* Li2AlGaTe2Se2 in P1: hybrid DFT (HSE06) (remark: doubtful: it includes the strain energy of another functional's geometry) formation energy referenced to the Pc phases of Li2AlGaTe4 and Li2AlGaSe4 15.62 meV per atom